hydroxylated m-HfO₂(-111) slab with 2.3 singly coordinated and 2.3 bridge-bonded OH groups per nm² of surface, surface O atom (bonded to 2 H and Hf; 0.2 Å above the adsorbate-free surface's top heavy atom) beside intact adsorbed Co(CO)3(NO), adsorbate coverage of 0.76 per nm²; PBEsol ΔSCF on r2SCAN+rVV10 geometries (remark: its lab check passed, but had no case like this; a bond of the surface opens); BE(O 1s) relative to E_vac of the surface prior to adsorption (single-line experimental calibration) 539.59 eV; O 1s CLS relative to the substrate component 4.24 eV
bare α-Al2O3(1-102), surface O atom (bonded to 3 Al, and to C of the adsorbate; 0.2 Å above the adsorbate-free surface's top heavy atom) beside intact adsorbed acetic acid, coverage 0.82 per nm²; PBEsol ΔSCF on r2SCAN+rVV10 geometries (remark: at best metastable, as a reacted form is lower); BE(O 1s) relative to E_vac of the surface prior to adsorption (single-line experimental calibration) 537.41 eV; O 1s CLS relative to the substrate component 1.29 eV
OH-terminated α-cristobalite SiO₂(101) bearing 4.9 single Si–OH groups per square nanometer, surface O atom (bonded to Si, and to Co of the adsorbate; 0.4 Å below the adsorbate-free surface's top heavy atom) beside the adsorbed product of the step O-H* + Co(iPr-amd)2 → O-Co(iPr-amd)* + HiPr-amd (iPr-amd = N,N'-diisopropylacetamidinato), adsorbate coverage of 0.61 per nm²; r2SCAN ΔSCF on r2SCAN+rVV10 geometries (remark: its lab check passed, but had no case like this; the product may have lower forms); BE(O 1s) relative to E_vac of the surface prior to adsorption (single-line experimental calibration) 535.62 eV; O 1s CLS relative to the substrate component -2.35 eV; initial-state term of ΔE_B(O 1s) relative to the substrate line -1.60 eV; final-state relaxation term in BE(O 1s) − BE(substrate O 1s) -0.75 eV
bare w-ZnO(10-10), surface O atom (bonded to Zn, and to Si of the adsorbate; 1.3 Å above the adsorbate-free surface's top heavy atom) beside the adsorbed product of the step SiH3* → SiH2* + H* (earlier: SiH3(NiPr2) dissociates at its bond to NiPr2), adsorbate coverage of 0.75 per nm²; PBEsol ΔSCF on r2SCAN+rVV10 geometries (remark: its lab check passed, but had no case like this; the product may have lower forms); BE(O 1s) relative to E_vac of the surface prior to adsorption (single-line experimental calibration) 535.49 eV; O 1s CLS relative to the substrate component -0.13 eV